{"compound": "trigonal La3Ga5ZrO14", "space_group": "No. 150", "method": "r2SCAN + spin-orbit coupling", "valence spin splitting [meV]": 20, "valence spin splitting coefficient α [eV Å]": 0.20, "conduction spin splitting [meV]": 0.00}
{"compound": "rhombohedral K4BeP2", "space_group": "No. 166", "method": "r2SCAN + spin-orbit coupling", "valence spin splitting [meV]": 0.00, "valence spin splitting coefficient α [eV Å]": 0.00, "conduction spin splitting [meV]": 0.00, "conduction spin splitting coefficient α [eV Å]": 0.00}
{"compound": "orthorhombic BiScO4", "space_group": "No. 65", "method": "r2SCAN + spin-orbit coupling", "valence spin splitting [meV]": 0.00, "valence spin splitting coefficient α [eV Å]": 0.00, "conduction spin splitting [meV]": 0.00, "conduction spin splitting coefficient α [eV Å]": 0.00}
{"compound": "LiSbOS", "space_group": "Pca21", "method": "r2SCAN + spin-orbit coupling", "valence spin splitting [meV]": 8, "conduction spin splitting [meV]": 4}
{"compound": "tetragonal KTaN2", "space_group": "No. 122", "method": "r2SCAN + spin-orbit coupling", "valence spin splitting [meV]": 0.00, "conduction spin splitting [meV]": 0.00, "conduction spin splitting coefficient α [eV Å]": 0.07}
{"compound": "C16H13ClFN3O2S", "space_group": "P-1", "method": "r2SCAN + spin-orbit coupling", "valence spin splitting [meV]": 0.00, "valence spin splitting coefficient α [eV Å]": 0.00, "conduction spin splitting [meV]": 0.00, "conduction spin splitting coefficient α [eV Å]": 0.00}
{"compound": "NH4CN7", "space_group": "P21", "method": "r2SCAN + spin-orbit coupling", "valence spin splitting [meV]": 0.00, "conduction spin splitting [meV]": 2}
{"compound": "Pb2Bi2Se2S3", "space_group": "P-3m1", "method": "r2SCAN + spin-orbit coupling", "valence spin splitting [meV]": 0.00, "valence spin splitting coefficient α [eV Å]": 0.00, "conduction spin splitting [meV]": 0.00, "conduction spin splitting coefficient α [eV Å]": 0.00}
{"compound": "monoclinic BaYCuSe3", "space_group": "No. 11", "method": "r2SCAN + spin-orbit coupling", "valence spin splitting [meV]": 0.00, "valence spin splitting coefficient α [eV Å]": 0.00, "conduction spin splitting [meV]": 0.00, "conduction spin splitting coefficient α [eV Å]": 0.00}
{"compound": "Ag2HgSeCl2", "space_group": "Cmc21", "method": "r2SCAN + spin-orbit coupling", "valence spin splitting [meV]": 9, "conduction spin splitting [meV]": 0.00}
{"compound": "triclinic C36H30Cl4O2P2Ti", "space_group": "No. 2", "method": "r2SCAN + spin-orbit coupling", "valence spin splitting [meV]": 0.00, "valence spin splitting coefficient α [eV Å]": 0.00, "conduction spin splitting [meV]": 0.00, "conduction spin splitting coefficient α [eV Å]": 0.00}
{"compound": "rhombohedral MgIn2Se2S2", "space_group": "No. 166", "method": "r2SCAN + spin-orbit coupling", "valence spin splitting [meV]": 0.00, "valence spin splitting coefficient α [eV Å]": 0.00, "conduction spin splitting [meV]": 0.00, "conduction spin splitting coefficient α [eV Å]": 0.00}
{"compound": "monoclinic hafnyl sulfate (HfO(SO4))", "space_group": "No. 15", "method": "r2SCAN + spin-orbit coupling", "valence spin splitting [meV]": 0.00, "valence spin splitting coefficient α [eV Å]": 0.00, "conduction spin splitting [meV]": 0.00, "conduction spin splitting coefficient α [eV Å]": 0.00}
{"compound": "NbSeBr3", "space_group": "P2/c", "method": "r2SCAN + spin-orbit coupling", "valence spin splitting [meV]": 0.00, "valence spin splitting coefficient α [eV Å]": 0.00, "conduction spin splitting [meV]": 0.00, "conduction spin splitting coefficient α [eV Å]": 0.00}
{"compound": "monoclinic anhydrous sodium alum (NaAl(SO4)2)", "space_group": "No. 12", "method": "r2SCAN + spin-orbit coupling", "valence spin splitting [meV]": 0.00, "valence spin splitting coefficient α [eV Å]": 0.00, "conduction spin splitting [meV]": 0.00, "conduction spin splitting coefficient α [eV Å]": 0.00}
{"compound": "rhombohedral Ra3In4O9", "space_group": "No. 166", "method": "r2SCAN + spin-orbit coupling", "valence spin splitting [meV]": 0.00, "valence spin splitting coefficient α [eV Å]": 0.00, "conduction spin splitting [meV]": 0.00, "conduction spin splitting coefficient α [eV Å]": 0.00}